DFT results

DFT (r2SCAN) predicts that Ca2AcCuS4 (space group Cmcm) has a NN Cu–S separation of 2.33 Å, a NN Ca–S separation of 2.76 Å and a NN Ac–S separation of 3.01 Å. r2SCAN+rVV10 predicts that Rb3Y2ZrS6 (space group C2/m) has a NN Zr–S separation of 2.64 Å, a NN Y–S separation of 2.75 Å and a NN Rb–S separation of 3.24 Å. DFT (r2SCAN) gives La2Co2Si2C (space group C2/m, No. 12) a NN Co–C separation of 1.78 Å, a NN Co–Si separation of 2.28 Å and a NN La–C separation of 2.74 Å. r2SCAN+rVV10 gives CsKSn2O3 (space group R-3m, No. 166) a NN Sn–O separation of 2.04 Å, a NN K–O separation of 3.02 Å and a NN Cs–O separation of 3.14 Å. DFT (r2SCAN) gives Hf2Ti3P2 (space group C2/m) a NN Ti–P separation of 2.49 Å and a NN Hf–P separation of 2.68 Å. r2SCAN+rVV10 gives BaCuSnAs2 (space group C2/m, No. 12) a NN Cu–As separation of 2.44 Å, a NN Sn–As separation of 2.66 Å and a NN Ba–As separation of 3.28 Å. DFT (r2SCAN) predicts that Sc3MgAu4 (space group R-3m, No. 166) has a NN Sc–Au separation of 2.85 Å and a NN Mg–Au separation of 2.93 Å. r2SCAN+U predicts that Tl3Mg2NiF9 (space group P-3m1) has a NN Mg–F separation of 2.03 Å, a NN Ni–F separation of 2.05 Å and a NN Tl–F separation of 2.87 Å. DFT (r2SCAN) predicts that Mg2Co12As7 (space group P-6, No. 174) has a NN Co–As separation of 2.24 Å and a NN Mg–As separation of 2.82 Å. r2SCAN+rVV10 gives C2H6N2S (space group P-1, No. 2) a NN H–N separation of 1.02 Å, a NN C–H separation of 1.09 Å, a NN C–N separation of 1.33 Å and a NN C–S separation of 1.72 Å. DFT (r2SCAN) gives Fr2KCmF6 (space group I4/m, No. 87) a closest curium–fluorine separation of 2.27 Å, a NN K–F separation of 2.59 Å and a NN Fr–F separation of 3.20 Å. DFT (r2SCAN) gives Fe2IrPt9 (space group P4/mmm, No. 123) a NN Fe–Pt separation of 2.72 Å, a Pt–Pt nearest-neighbor distance of 2.73 Å and a NN Ir–Pt separation of 2.76 Å. r2SCAN+U predicts that PbMn3(CO3)4 (space group R32, No. 155) has a NN C–O separation of 1.28 Å, a NN Mn–O separation of 2.13 Å and a NN Pb–O separation of 2.53 Å. DFT (r2SCAN) predicts that TaPd4Pt4 (space group I4/mmm, No. 139) has a Pt–Pt nearest-neighbor distance of 2.72 Å and a NN Ta–Pd separation of 2.75 Å. r2SCAN+rVV10 predicts that Rb3AcU2Se6 (space group C2/m, No. 12) has a NN U–Se separation of 2.99 Å, a NN Ac–Se separation of 3.11 Å and a NN Rb–Se separation of 3.40 Å. DFT (r2SCAN) predicts that Sr2YbNbO6 (space group P21/c, No. 14) has a NN Nb–O separation of 1.99 Å, a NN Yb–O separation of 2.20 Å and a NN Sr–O separation of 2.52 Å.